| formula | system | functional | remark | reacting Mo···Cl separation at the transition state [Å] | reacting Cl···W separation at the transition state [Å] |
|---|---|---|---|---|---|
| bare tungsten(110) | reaction MoCl5 → MoCl4* + Cl* at a full inhibitor layer of butylphosphonic acid (bound by BuPO3H2 → PC4H10O3* + ½ H2; 5.4 per nm²), supercell area of 1.48 nm² | r²SCAN+rVV10 | an unconfirmed saddle | 3.39 | 5.98 |